At the DFT-LDA level, FeCoGa2 (P21) (remark: doubtful: it includes the strain energy of another functional's geometry) shows a formation energy of -0.18 eV per atom. At the DFT (PBE) level, trigonal Hg2Cd4STe5 (P3m1, #156) (+2% uniaxial strain along [0001], other dimensions held) shows a mean distance to the nearest neighbour of 2.812 Å, a shortest distance from Cd to its first shell of neighbours of 2.585 Å and a longest distance from Cd to its first shell of neighbours of 2.888 Å.